First-principles data

Q: What does DFT (r2SCAN) give for a (100) film of PtSiS (about 9 Å thick, with Se for the outermost S)?
A: The E_vac − E_CBM is 4.76 eV.

Task: estimate the N12 result for the CdCu2GeSeTe3 (010) surface (space group Cm) (8.5 Å thick film).
Answer: E_vac − E_CBM 3.96 eV

Task: estimate the DFT (LDA) result for the (100) surface of MgZn5O6 (space group C2/m) (19.1 Å film).
Answer: E_vac − E_CBM 4.43 eV

Task: estimate the DFT (r2SCAN) result for the SnMg2SiP4 (100) surface (space group I-4) (11.6 Å thick film).
Answer: E_vac − E_CBM 3.80 eV